Q: What does r2SCAN ΔSCF give for a Ga atom (neighbours O at 1.81, 1.83, 1.89 and 1.91 Å; nearest metal Ga at 2.63 Å; 2.86 Å from the defect) at an O vacancy (charge +2; the missing O was bonded to 2 In, 1 Ga and 1 Zn; nearest metals Zn at 2.3 Å, In at 2.5 Å, In at 2.7 Å, Ga at 2.9 Å and In at 3.1 Å) in amorphous In-Ga-Zn oxide (In:Ga:Zn = 3:1:1) (remark: not checked against measurements; a learned potential made the glass; without the cell's charged background, about 0.2 eV higher per unit of positive charge)?
A: The Ga 2p core-level shift (CLS) from the mean Ga binding energy in the pristine film is 0.21 eV.

Task: estimate the PBEsol ΔSCF on r2SCAN geometries result for H_i in zinc-blende gallium(III) antimonide (charge +1, atom: Ga with 1 H at 1.81 Å and 3 Sb at 2.62 Å, 1.8 Å from the defect) (remark: such values missed their lab check, which had only other elements; one k-point can split like atoms by about 0.3 eV; less sure, as charge may have moved towards the hole).
Answer: Ga 2p XPS chemical shift relative to the defect-free host 0.51 eV

Task: estimate the r2SCAN ΔSCF result for a Ga atom (neighbours O at 1.88, 1.89, 1.93 and 2.16 Å; H at 1.61 Å; nearest metal In at 2.99 Å; 1.61 Å from the defect) at an O vacancy holding two H (charge 0; as two H on metals; the missing O was bonded to 3 Ga; nearest metals Ga at 1.9 Å, Ga at 2.3 Å, Ga at 2.7 Å, Ga at 3.0 Å and Ga at 3.3 Å) in non-crystalline In-Ga oxide of metal composition In:Ga = 1:2 (remark: not checked against measurements; a learned potential made the glass; includes a lasting rearrangement of the glass).
Answer: Ga 2p core-level shift (CLS) from the mean Ga binding energy in the pristine film -0.35 eV

Q: What does r2SCAN ΔSCF give for the metal atom (of those within 4 Å) whose 1s level changes most at interstitial H (charge +1) in amorphous In-Ga-Zn oxide (In:Ga:Zn = 1:3:2) (remark: not checked against measurements; a learned potential made the glass; without the cell's charged background, about 0.2 eV higher per unit of positive charge; some sites include a lasting rearrangement of the glass)?
A: The site-averaged Ga 2p CLS (15 Ga sites, site BE minus mean Ga BE in the defect-free film) is 0.38 eV, the minimum Ga 2p core-level shift (CLS) across 15 Ga sites, referenced to the mean Ga binding energy in the defect-free film is -0.03 eV, the Ga 2p BE shift vs. the defect-free film's Ga mean (highest of 15 sites occupied by Ga) is 0.72 eV, the site-averaged In 3d CLS (5 In sites, site BE minus mean In BE in the defect-free film) is 0.20 eV, the minimum In 3d core-level shift (CLS) across 5 In sites, referenced to the mean In binding energy in the defect-free film is -0.09 eV and the In 3d BE shift vs. the defect-free film's In mean (highest of 5 sites occupied by In) is 0.41 eV.